Computed values

Compound; Symmetry; Case; Theory; Remark; Result
beta-YF3; -; H_F center, on the 8d site with 3 Y + 8 F neighbours at a mean 2.55 Å, with the pure elements as reservoirs; DFT-HSE06; not checked against measurements; E_form at the VBM (q = -4) 43.54 eV
ZrCl4 adsorbate on fluorinated anatase TiO2(001), σ(terminal F) = 4.7 nm⁻²; -; coverage 0.78 per nm², intact; RPBE-D3//r²SCAN+rVV10; "not checked against measurements; the real surface's reconstruction is left out"; adsorption energy (negative if bound) -0.50 eV
Cu(111) (clean surface); -; Al atom (bonded to O and 2 C, and to 2 Cu of the surface) of intact adsorbed AlMe2(OiPr), coverage 0.67 per nm²; RPBE ΔSCF on r²SCAN+rVV10 geometries; not checked against measurements; core-level Al 2p3/2 binding-energy shift (relative to Al bonded to O and 2 C in gaseous AlMe2(OiPr), after adding the adsorbate-free surface's work function) -2.37 eV
a shorted capacitor of polar (Pca21) Hf0.5Zr0.5O2 (111) between Pt(111) electrodes; -; 6 cation planes thick, ordered alloy, fcc Pt strained to fit the film, abrupt single-domain model, polarization counted from cubic fluorite, with 1/2 N added for each outermost cation at its top interface, at the top electrode; r²SCAN+rVV10; "this method missed its lab check; an electrode reconstructed; includes any change in the interface's bonding"; "ΔΦ_B for electrons (P away from electrode − P toward electrode) 0.75 eV; effective screening length λ_eff 0.125 Å"
intermediate of the gas-phase protolysis Rh(hfac)(CO)2 + N2H4 → Rh(NH2NH)(CO)2 + Hhfac; -; "singlet, whose only reacting bonds are the old H-N and the new Rh-N; Hhfac: hexafluoroacetylacetone (enol), hfac: hexafluoroacetylacetonate"; PBE0-D3(BJ)//ωB97X-D3(BJ); not checked against measurements; enthalpy relative to the separated reactants at 298 K 0.1 kJ mol⁻¹
gas-phase ligand exchange TiCpCl3 + AlCl3 → TiCl4 + AlCpCl2; -; -; ωB97X-D3(BJ); -; "distance between the Ti and C atoms of the reacting bond in the first reactant 2.32 Å; Ti–C Mayer bond order in the first reactant (reacting bond) 2.13; Hirshfeld partial charge on the Ti atom of the first reactant 0.35 e; R_Al–Cl (reacting bond in reactant 2) 2.07 Å; Mayer bond order in reactant 2 of the Al–Cl bond involved in the reaction 1.27; Hirshfeld charge on Al in the second reactant 0.54 e"
amorphous ternary oxide containing gallium and zinc in a mole ratio of 5 to 1; -; "Ga atom (bonded to 5 O; 3.87 Å from the defect) at an O vacancy (charge +2; the missing O was bonded to 3 Ga and 1 Zn; nearest metals Zn at 2.3 Å, Ga at 2.4 Å, Ga at 2.5 Å, Ga at 2.6 Å and Ga at 3.2 Å)"; DFT-r2SCAN; "such values missed their lab check; a learned potential made the glass; includes a lasting rearrangement of the glass"; "nuclear quadrupole coupling constant C_Q of ⁷¹Ga -27.3 MHz; η_Q 0.27"
amorphous ternary oxide containing indium and zinc in a mole ratio of 1 to 5; -; "O atom (bonded to 1 In and 3 Zn; 3.36 Å from the defect) at an O vacancy (charge 0; the missing O was bonded to 2 In and 2 Zn; nearest metals In at 1.5 Å, Zn at 2.0 Å, In at 2.5 Å, Zn at 2.5 Å and Zn at 3.3 Å)"; DFT-r2SCAN; "such values missed their lab check; a learned potential made the glass; includes a lasting rearrangement of the glass"; "¹⁷O NMR quadrupolar coupling parameter C_Q -1.78 MHz; η_Q 0.51"
the reaction CH3CH2I* → C2H5* + I* on Ru(0001) precovered with 1.9 (Cp) per nm²; -; 1.59 nm² cell; harmonic transition-state theory on r²SCAN+rVV10//rev-vdW-DF2; "the same calculation in rev-vdW-DF2 missed its lab check on clean surfaces' barriers; any barrier to entering the layer is left out; further bonds break past the saddle"; log10 of the unblocked reaction probability per gas-surface encounter at 300 °C (no blocking by the layer) 0.0
substitutional Sn on Ru sites at the Σ3 (111)[1-10] STGB in CsCl-structured RuAl; -; 1.62 solute atoms per nm²; DFT-r2SCAN; the solute's site lies off the boundary plane; "d_min(Sn-Ru) 2.50 Å; d_min(Sn-Al) 2.69 Å; Bader charge q_B of the Sn impurity -0.45 e; increase in normal expansion over the pure, solute-free grain boundary 0.13 Å"
Ni3Si; Pm-3m; Co_Si center; optB86b-vdW on r²SCAN geometries; not checked against measurements; heat of solution of cobalt (references: bulk Co and bulk Si) 2.44 eV
α-cristobalite SiO2(101) with 4.9 single silanols per nm²; -; "reaction Ga-O-H* + Zr(NMe2)4 → Ga-O-Zr(NMe2)3* + HNMe2 (next cycle's ligand exchange; following O-H* + GaMe3 → O-GaMe2* + CH4 and then O-GaMe2* + H2O → O-GaMe(OH)* + CH4 and then O-GaMe(OH)* + H2O → O-Ga(OH)2* + CH4; the grafted Ga is bonded to one O and one OH of the surface), 1.63 nm² cell"; HSE06-D3(BJ)//r²SCAN+rVV10 with a ωB97M-V cluster correction; "r2SCAN+rVV10 missed its lab check on barriers; a lower path may exist; other bonds change too; the starting surface has a lower form"; "activation energy from the adsorbed state 0.75 eV; ΔE‡ relative to separated reactants -1.82 eV; backward activation energy from the adsorbed product complex 1.45 eV; overall barrier for reaction and desorption, taken as the largest uphill energy difference from any earlier to any later state 1.85 eV"
(01-12) facet of InF3; -; reaction In(OiPr)* + 2 F* → In vacancy + InF2(OiPr)(g) at a top In atom (originally bonded to 6 F), 1.17 nm² cell; r²SCAN+rVV10; not checked against measurements; desorption energy of the etching product 5.30 eV
BN; F-43m; recoiling N atom, bonded to 4 B, 184-atom cell at 0 K, kicked along [-0.2 -1 -0.57], 29° from pointing at a bonded neighbour, on a line that passes 0.8 Å from the B atom 1.4 Å ahead; r²SCAN molecular dynamics; not checked against measurements; E_stored (relaxed defects, E_PKA = 35.7 eV) 14.61 eV
CH3CH2I on CO-precovered Ir(111) (7.8 CO/nm²); -; 1.03 nm² cell; rev-vdW-DF2; the layer rearranges into a higher form than its reference, and a lower one may exist; "shortest I-Ir distance (adsorbate I, surface Ir) 2.72 Å; longest C-H bond length in the adsorbate 1.10 Å; adsorbate C–C bond length 1.50 Å; internal C-I bond length of the adsorbate 2.24 Å"
polar Pca2_1 ZrO2(001) slab between the Ti faces of two TiN(111) electrodes shorted together; -; 8 cation planes thick, rock-salt TiN strained to fit the film, abrupt single-domain model, polarization counted from cubic fluorite, with 1/2 O added for each outermost cation at its top interface, polarized toward the top interface; spin-polarized r²SCAN+rVV10 on geometries relaxed without spin; the same calculation in HSE06 missed its lab check; "conduction-band offset from the electrode Fermi level (P away from the interface) 0.87 eV; electron injection barrier at the electrode to which the polarization points 0.37 eV; depth of the valence-band maximum below the electrode Fermi level (P away from the interface) 3.54 eV; p-type Schottky barrier with polarisation pointing towards the interface 4.04 eV"
m-HfO2; -; Ta_Hf–S_O center, charge -1, spin 1, on the O site with 3 Hf at a mean 2.08 Å, about C1 symmetry, nucleus: Hf with 6 O at 2.03 to 2.26 Å and 1 S at 2.53 Å, 3.49 Å from the atom with the most spin; r²SCAN on HSE06 geometries; "hardly checked against measurements for such a metal; the isotropic part lacks core polarization"; "isotropic component of the ¹⁷⁷Hf hyperfine tensor 16.4 MHz; dipolar ¹⁷⁷Hf hyperfine coupling constant T (A∥ = a_iso + 2T) 0.45 MHz"
GaP; -; Cu_Ga center, charge -1, spin 1/2, about C1 symmetry, nucleus: P with 4 Ga at 2.36 to 2.38 Å, 5.89 Å from the atom with the most spin, mean of 2 alike; DFT-HSE06; the isotropic part lacks core polarization; "A_iso(³¹P) 23.6 MHz; axial hyperfine parameter b of phosphorus-31 (with A∥ = a + 2b) 10.1 MHz"
β-Si3N4(0001) with NH2 and NH coverages of 6.0 and 6.0 nm⁻²; -; band of the antisymmetric N-H stretch of weakly hydrogen-bonded NH2 bonded to Hf and Si (2 modes per cell) at the reacting site after the step N-HfCl3* + N2H4 → N-HfCl2(NHNH2)* + HCl (earlier: HfCl4 binds at N-H and loses Cl as HCl), 1.5 nm² cell; r²SCAN+rVV10; "such values missed their lab check in r2SCAN+rVV10; the product may have lower forms; rough for a hydrogen-bonded group"; anharmonicity-corrected wavenumber (Morse model) 3386 1/cm
bare AlN(10-10); -; "surface Al atom (bonded to 3 N, and to Cl of the adsorbate; 0.1 Å above the adsorbate-free surface's top heavy atom; one of 5 alike) beside reacted TaCl5 (split into Cl4Ta (on Al and N) and Cl (on Al)), coverage 1.08 per nm²"; r²SCAN+rVV10; other products may be lower; "smallest bond length d(Al–N) 1.85 Å; largest bonded Al–N distance 1.90 Å; distance from surface Al to the bonded Cl atom of the adsorbate 2.19 Å"
CF2O(ads) → CFO(ads) + F(ads) on the Pt(111) surface; -; -; harmonic transition-state theory on rev-vdW-DF2; this method missed its lab check on barriers; "200 °C forward rate constant, log10(k/s⁻¹) 7.2; 300 °C forward rate constant, log10(k/s⁻¹) 7.7; 400 °C forward rate constant, log10(k/s⁻¹) 8.1; log10 of the reverse rate coefficient in s⁻¹ per surface site at 300 °C, for unit coverages of the reacting species 7.9; log10 γ at 300 °C, γ = reaction probability per gas-surface collision -5.7"
an O vacancy with added H near the interface of Al2O3 on As-terminated In0.5Ga0.5As(001); -; 1.8 Å into the amorphous Al2O3 from interface 1, the upper As-terminated (001) face of In0.5Ga0.5As against Al2O3; DFT-HSE06; "one site in one model; not checked against measurements"; energy change upon passivation, with atoms supplied by or released as H2 molecules and the Fermi energy at the center of the In0.5Ga0.5As bandgap (negative when exothermic) -0.49 eV
Co2Si; Pnma; randomly placed Si vacancies, 3.1 per 100 lattice sites, or 9% of the Si sites, begun with parallel moments; DFT-PBEsol; -; "typical Si–Si NN distance 3.02 Å; typical separation of Si from its nearest Co neighbour 2.26 Å; typical Co–Co NN distance 2.43 Å"
RhAl; Pm-3m; silicon diffusing by the vacancy mechanism, on Al's site, paired with a vacancy of Al; PBEsol on r²SCAN geometries; "not checked against measurements; activation energies built on it missed their lab check"; "3D migration barrier 2.24 eV; peak energy of the highest impurity–vacancy exchange step, measured from the most strongly bound impurity–vacancy pair 1.77 eV"